First-principles data

Calculations on ordered Zn0.5Cd0.5O in #123 with SCAN (remark: doubtful) yield a density of states within about 0.2 eV of the Fermi level of 0.020 states/eV per atom.
With PBE, we obtain for rock-salt ZrN in Fm-3m a density of states within about 0.2 eV of the Fermi level of 0.330 states/eV per atom and a mean Fermi velocity of 10.25 10⁵ m/s.
With PBE, we obtain for Ti2W2IrCu3 in #107 a density of states within about 0.2 eV of the Fermi level of 0.750 states/eV per atom.
With LDA, we obtain for SnPbGe2 in P-4m2 (+1.5% uniaxial strain along [100]) a density of states within about 0.2 eV of the Fermi level of 0.069 states/eV per atom, an energy relative to the unstrained cell of 1.464 meV/atom and a uniaxial stress, positive in tension of 1.123 GPa.
With LDA, we obtain for TaSiC2 in #186 a density of states within about 0.2 eV of the Fermi level of 0.354 states/eV per atom.
Calculations on LiTiZr2 in #25 (under 6 GPa pressure) with LDA yield a density of states within about 0.2 eV of the Fermi level of 1.270 states/eV per atom and a mean Fermi velocity of 2.446 10⁵ m/s.
With LDA+SOC, we obtain for NaSb in #227 a density of states within about 0.2 eV of the Fermi level of 0.519 states/eV per atom.
Calculations on NiAl2 in #71 (-1.6% (001) biaxial strain) with r²SCAN yield a density of states within about 0.2 eV of the Fermi level of 0.271 states/eV per atom, a mean Fermi velocity of 7.183 10⁵ m/s, an energy relative to the unstrained cell of 2.811 meV/atom and a mean in-plane stress, positive in tension of -1.812 GPa.
Calculations on CaMg4La in #216 with PBE yield a density of states within about 0.2 eV of the Fermi level of 0.653 states/eV per atom.
Calculations on PtNi3Ge4 in #6 with PBE yield a density of states within about 0.2 eV of the Fermi level of 0.329 states/eV per atom.
Calculations on WCoPtNi in #47 (+0.8% (001) biaxial strain) with PBE yield a density of states within about 0.2 eV of the Fermi level of 1.333 states/eV per atom and a mean Fermi velocity of 2.220 10⁵ m/s.
With optB88-vdW, we obtain for ordered HgS0.5Te0.5 in #160 (+1.5% [11-20] uniaxial strain) a density of states within about 0.2 eV of the Fermi level of 0.087 states/eV per atom, an energy relative to the unstrained cell of 0.546 meV/atom and a uniaxial stress, positive in tension of 0.411 GPa.
With r²SCAN, we obtain for SnGe6Pb in Pm (-1% biaxial strain in the (100) plane) (remark: doubtful: the k-mesh, or the interpolation on it, may be too coarse) a density of states within about 0.2 eV of the Fermi level of 0.074 states/eV per atom.
With PBE, we obtain for ZrTa3Si4 in Pmm2 a density of states within about 0.2 eV of the Fermi level of 0.441 states/eV per atom.
Calculations on SiGa in #186 (under 2 GPa pressure) with r²SCAN yield a density of states within about 0.2 eV of the Fermi level of 0.359 states/eV per atom and a mean Fermi velocity of 9.593 10⁵ m/s.
With WC, we obtain for Zn3SiTe in #47 a density of states within about 0.2 eV of the Fermi level of 0.280 states/eV per atom.
With LDA, we obtain for MgBi in #187 a density of states within about 0.2 eV of the Fermi level of 0.505 states/eV per atom and a mean Fermi velocity of 10.39 10⁵ m/s.
With r2SCAN+D3(BJ), we obtain for orthorhombic As a density of states within about 0.2 eV of the Fermi level of 0.051 states/eV per atom.
Calculations on CuCoPtNi in #47 with MS2 yield a density of states within about 0.2 eV of the Fermi level of 0.582 states/eV per atom, a mean Fermi velocity of 4.710 10⁵ m/s, a spin polarisation near the Fermi level of -42.66 % and a largest spin moment on one atom of 2.032 μB.
With PBEsol, we obtain for MoCu in R-3m a density of states within about 0.2 eV of the Fermi level of 0.722 states/eV per atom and a mean Fermi velocity of 5.837 10⁵ m/s.
Calculations on Ge2SiC in #115 (+2% (100) biaxial strain) with PBEsol yield a density of states within about 0.2 eV of the Fermi level of 0.108 states/eV per atom, an energy relative to the unstrained cell of 9.222 meV/atom and a mean in-plane stress, positive in tension of 4.433 GPa.
With rSCAN, we obtain for Nb2SnO6 in P-3m1 (on the lattice of Nb2TiO6) (remark: doubtful) a density of states within about 0.2 eV of the Fermi level of 0.267 states/eV per atom.
Calculations on MoIrSi in #216 with r²SCAN yield a density of states within about 0.2 eV of the Fermi level of 0.737 states/eV per atom.
Calculations on NiZnAl2 in P21/m (-2% biaxial strain in the (010) plane) with PBE yield a density of states within about 0.2 eV of the Fermi level of 0.321 states/eV per atom, an energy relative to the unstrained cell of 6.332 meV/atom and a mean in-plane stress, positive in tension of -3.472 GPa.
With AM05, we obtain for D022 NbPd3 in I4/mmm (+1.6% biaxial strain in the (100) plane) a density of states within about 0.2 eV of the Fermi level of 0.474 states/eV per atom and a mean Fermi velocity of 4.515 10⁵ m/s.
With WC, we obtain for WMoN2 in P-3m1 (-2% biaxial strain in the (0001) plane) a density of states within about 0.2 eV of the Fermi level of 0.435 states/eV per atom and a mean Fermi velocity of 7.511 10⁵ m/s.
With PBEsol, we obtain for Ti4FeIr2Co in R-3m a density of states within about 0.2 eV of the Fermi level of 0.667 states/eV per atom, a spin polarisation near the Fermi level of 43.21 % and a largest spin moment on one atom of 1.270 μB.
With PBE, we obtain for ordered CeCl1.5Br1.5 in #6 (-2.4% [010] uniaxial strain) a density of states within about 0.2 eV of the Fermi level of 1.475 states/eV per atom, a spin polarisation near the Fermi level of 100 %, a largest spin moment on one atom of 0.986 μB, an energy relative to the unstrained cell of 0.973 meV/atom and a uniaxial stress, positive in tension of -0.631 GPa.
Calculations on alpha-Ti in #194 (+3% [11-20] uniaxial strain) with PBE yield a density of states within about 0.2 eV of the Fermi level of 1.103 states/eV per atom and a mean Fermi velocity of 2.723 10⁵ m/s.
With PBEsol, we obtain for FePtPdNi in #47 a density of states within about 0.2 eV of the Fermi level of 0.825 states/eV per atom, a mean Fermi velocity of 3.055 10⁵ m/s, a spin polarisation near the Fermi level of -57.04 % and a largest spin moment on one atom of 3.278 μB.
Calculations on NbWO5 in #107 with r²SCAN yield a density of states within about 0.2 eV of the Fermi level of 0.280 states/eV per atom.
Calculations on La2Sb in #139 (+1.6% (001) biaxial strain) with PBEsol yield a density of states within about 0.2 eV of the Fermi level of 1.373 states/eV per atom, an energy relative to the unstrained cell of 4.754 meV/atom and a mean in-plane stress, positive in tension of 1.542 GPa.